Computed values

r2SCAN+D3(BJ) run on ScV3O4Br4 in Fmm2 finished: magnetic moment = 0.50 μ_B/atom
r2SCAN+rVV10 run on Nb2PtCu in C2/m, no. 12 finished: DOS near EF (about ±0.4 eV) = 0.663 states/eV per atom
r2SCAN+D3(BJ) run on HfSeTe in P3m1 (remark: without LO-TO splitting) finished: top zone-centre optical mode = 214 cm-1
vdW-DF3-opt2 run on Ba3GaO4F in I4/mcm, no. 140 finished: conduction-band effective mass = 0.40 mₑ